Computed values

Calculations on orthorhombic CuZn2Al(100) surface [#59] (8.6 Å thick film) with PBEsol yield a γ_surf of 0.92 J/m2. With r²SCAN, we obtain for triclinic ordered In0.5Ga0.5Se [#2] a G_Hill of 10.84 GPa, a Hill-averaged Young's modulus of 26.98 GPa, a highest Γ-point phonon frequency of the simulation cell of 282.6 1/cm, a Poisson's ratio (Voigt–Reuss–Hill average) of 0.244, an aggregate compressional wave velocity VP of 2.502 km/s and an isotropic aggregate VS of 1.456 km/s. With MS-B86bl, we obtain for tetragonal RuIrO4(110) surface [#109] (11.2 Å thick film) an average DOS within approximately ±0.2 eV of the Fermi level of 0.615 states/eV per atom. Calculations on trigonal NbPt3Ni8 [#156] with PBEsol+DMFT yield a largest persistent d-electron local moment in the paramagnet of 0.400 Bohr magnetons and a maximum instantaneous local moment of a d shell of 1.743 Bohr magnetons.